First-principles data

bare Ru(0001), reaction [C4H7O]* + Hf(NMe2)4 → NMe2* + [C4H7O]Hf(NMe2)3* (Hf(NMe2)4 = tetrakis(dimethylamido)hafnium) at a full inhibitor layer of butanal (bound by butanal → C4H7O* + ½ H2; 3.8 per nm²), less one molecule per cell,, 1.57 nm² cell by r2SCAN+rVV10 (remark: not checked against measurements) → final-state energy with products adsorbed, relative to reactants at infinite separation -1.77 eV
quartz (silicon(IV) oxide) (#154), P incorporated on the O sublattice (PO), charge +1, spin 1, about C1 symmetry, nucleus: O with 2 Si at 1.61 to 1.62 Å, 3.25 Å from the atom with the most spin by hybrid DFT (HSE06) (remark: the ground state is unsure) → p-projected spin magnetization within the atom's PAW sphere 0.012 electrons
HF adsorbed on aminated monoclinic HfO2(001), with 3.8 bridging NH2 and 3.8 bridging OH per nm², coverage 0.95 per nm², reacted: split into F (on Hf) and H (on N), 1 F-H bond opened by RPBE-D3//r2SCAN+rVV10 (remark: not checked against measurements; the surface is metastable, as it has a lower form; other products may be lower) → reactive chemisorption energy, gas-phase reference (negative = exothermic) -1.79 eV
gas-phase reaction AlH2(CH3) → Al(CH3) + H2 by CCSD(T)//PBE0-D3(BJ) (remark: the same calculation in ωB97M-V missed its lab check on main-group barriers) → activation enthalpy at 298 K (one step) 279.4 kJ mol⁻¹
AuAl2 (Fm-3m), F trapped at a vacancy of Al by DFT (r2SCAN) (remark: not checked against measurements; it has a very soft mode at the vacancy, so its vibrations are rough) → log₁₀(N_vac/N_host) for a trapped F fraction of 0.5 at T = 100 °C -11.5, log₁₀(N_vac/N_host) for a trapped F fraction of 0.5 at T = 400 °C -6.4, log₁₀(N_vac/N_host) for a trapped F fraction of 0.5 at T = 800 °C -4.1
one added water molecule (whole or as two hydroxyls) in amorphous In-Ga-Zn oxide (In:Ga:Zn = 1:1:2) by DD-PBE0 (remark: a learned potential made the glass; not checked against measurements, and a related check on crystals missed) → standard deviation over sites beside voids of the energy as two hydroxyls less that as the whole molecule 0.33 eV
amorphous InGaZnO4, O atom (bonded to 2 In, 1 Ga and 1 Zn; to 2 In and 2 Ga without the defect; 2.44 Å from the defect) at an O vacancy holding two H (charge 0; as two H on metals; the missing O was bonded to 1 In and 2 Ga; nearest metals Ga at 2.0 Å, Ga at 2.0 Å, In at 2.4 Å, Zn at 2.9 Å and Zn at 3.0 Å) by DFT (r2SCAN) (remark: such values missed their lab check; a learned potential made the glass) → NQCC C_Q for ¹⁷O 4.38 MHz, asymmetry parameter η of the electric field gradient tensor 0.71
cleavage of the SiFBr2–I bond in gas-phase SiFBr2I by r2SCAN-D4//ωB97X-D3(BJ) (remark: not checked against measurements) → dissociation energy at 0 K 2.99 eV
reaction MoH2Cp2* + O* → MoH2(cyclo[CCHCHCHCH])(Cp)* + OH* on Mo(321) by harmonic transition-state theory on rev-vdW-DF2 (remark: this method missed its lab check on barriers; a much lower path may exist) → log10 of the forward rate constant in site⁻¹ s⁻¹ at 200 °C and unit coverages -10.0, log10 of the forward rate constant in site⁻¹ s⁻¹ at 300 °C and unit coverages -6.0, log10 of the forward rate constant in site⁻¹ s⁻¹ at 400 °C and unit coverages -3.2, 300 °C reverse rate constant per site at unit coverages, log10(k/s⁻¹) -12.2
CH3NH2 adsorbed on Rh(111) by RPBE//rev-vdW-DF2 (remark: the same calculation in rev-vdW-DF2 missed its lab check on binding energies) → adsorption free energy in the harmonic approximation at 200 °C and 10 Pa 0.66 eV, adsorption free energy in the harmonic approximation at 300 °C and 10 Pa 0.91 eV, adsorption free energy in the harmonic approximation at 400 °C and 10 Pa 1.15 eV
lone Hf ad-atom on Cu(100) by transition-state theory on r2SCAN+rVV10 (remark: this method missed its lab check on barriers) → k_hop per path along the easiest direction (T = 25 °C) 570 s⁻¹, k_hop per path along the easiest direction (T = 100 °C) 46000 s⁻¹, k_hop per path along the easiest direction (T = 250 °C) 7e+06 s⁻¹, k_hop per path along the easiest direction (T = 400 °C) 1.1e+08 s⁻¹
neutral loss of NO on electron ionization of gaseous Co(CO)(NO)(PF3) (products: Co(CO)(PF3)⁺ + NO + 2 e⁻) by r2SCAN-D4//ωB97X-D3(BJ) (remark: not checked against measurements) → 0 K thermochemical threshold energy 9.74 eV
SiH2CH3(a) → CH3(a) + SiH2(a), CoSi2(110), Co/Si termination by harmonic transition-state theory on r2SCAN+rVV10//rev-vdW-DF2 (remark: the same calculation in rev-vdW-DF2 missed its lab check on barriers) → log10(kf/s⁻¹) at 200 °C 0.5, log10(kf/s⁻¹) at 300 °C 2.6, log10(kf/s⁻¹) at 400 °C 4.1, 300 °C reverse rate constant per site at unit coverages, log10(k/s⁻¹) 4.7
gaseous InH2(NMe2), name: (dimethylamido)dihydridoindium by ωB97M-V//ωB97X-D3(BJ) → cation relaxation energy (E_relaxed − E_neutral geometry) -0.45 eV
wurtzite gallium mononitride, Cu incorporated on the Ga sublattice (CuGa), net magnetization 3 μB (q = +1), 2 μB (q = 0) by HISS + one-dimensional multiphonon theory with HSE06 coupling (remark: the carrier changes its orbital on the way; near or past the s-wave limit, so it only shows fast capture; such values missed their lab check badly, and real capture can be far faster) → hole trapping cross-section at 300 K, direct multiphonon mechanism, trap charge 0 before capture 3.6e-14 cm²
La-doped wurtzite Al0.75Sc0.25N with La on 2.08% of cation sites, 0 GPa, one Al35Sc12LaN48 quasirandom supercell, spatially uniform +P to −P switching through P6_3/mmc by r2SCAN+rVV10 → transition-state volume per cation 21.76 Å^3, axial ratio c/a at the transition state 1.279, theoretical band-gap energy (at the transition state) 2.19 eV
rutile tin(IV) oxide (#136), Cu incorporated on the Sn sublattice (CuSn), Δμi = 0 for all elements, relative to the elemental phases by r2SCAN with HSE06 band edges (remark: not checked against measurements) → formation energy with the Fermi level at midgap 5.82 eV, thermodynamically stable charge state at EF = E_VBM + Eg/2 -1 e
gas-phase dissociative ionization e⁻ + B(CH2tBu)Cl2 → B(CH2tBu)Cl + Cl⁺ + 2 e⁻ by r2SCAN-D4//ωB97X-D3(BJ) (remark: not checked against measurements) → 0 K thermochemical threshold energy 18.02 eV
isolated neutral Lu–Os atom pair, lowest potential curve found, separated-atom asymptote set to zero by scalar-relativistic r2SCAN (remark: not checked against measurements; lacks spin-orbit coupling, which matters here) → interaction energy at a separation of 1.8 Å -0.094 eV, interaction energy at a separation of 2 Å -3.125 eV
the reaction SiCl* + H* → HCl* + Si* on Co/Si-terminated CoSi(100) precovered with 16.2 Si per nm², 1.17 nm² cell by rev-vdW-DF2 (remark: this method missed its lab check on clean surfaces' barriers; the surface itself rearranges; the layer rearranges into a lower form than its reference; the barrier may be far too high, as the path may not begin at the reactant's lowest pose; the layer is metastable) → Ea of the reverse step, with the products adsorbed apart as the reference 0.87 eV
Ta (Im-3m), W migration by the vacancy mechanism, on Ta's site, paired with a vacancy of Ta by DFT (r2SCAN) → net atomic charge of W from Bader analysis, lowest-energy state -1.03 e, magnetic moment of W in the lowest-energy state 0.0 μB, defect relaxation volume in the ground state -10.0 Å^3, minimum W-Ta distance in the ground state 2.79 Å
gas-phase reaction GeMe3F → GeMe2F + Me by a collision-limit estimate on ωB97M(2)//PBE0-D3(BJ) (remark: not checked against measurements) → upper limit of log10 k∞ (k∞ in s⁻¹) at 200 °C -19.5, upper limit of log10 k∞ (k∞ in s⁻¹) at 300 °C -12.8, upper limit of log10 k∞ (k∞ in s⁻¹) at 400 °C -8.1
ZrO2 (Pca2₁) doped with Si at 6.25% of the cation sublattice, (111) film, -1% biaxial strain, Zr30Si2O64 SQS cell, homogeneous polarization switching with polar and spacer layers interchanged by r2SCAN+rVV10 (remark: not checked against measurements; the path passes a structure below both polar states) → energy barrier to polarisation reversal, ΔEb 10.1 meV per formula unit
Mo3Si (trimolybdenum silicide) (#223), unsupported (110) film with a thickness of 0.43 nm, made, 5 atomic layers, Si-terminated on both sides, T = 300 K, transport along [1-10] by RPBE on rescaled r2SCAN geometries (remark: not checked against measurements) → Sharvin conductance per unit width with EF shifted by -0.2 eV 5.81 G₀/nm, Sharvin conductance per unit width with EF shifted by -0.1 eV 5.02 G₀/nm, Sharvin conductance per unit width with EF shifted by +0.1 eV 3.36 G₀/nm, Sharvin conductance per unit width with EF shifted by +0.2 eV 3.94 G₀/nm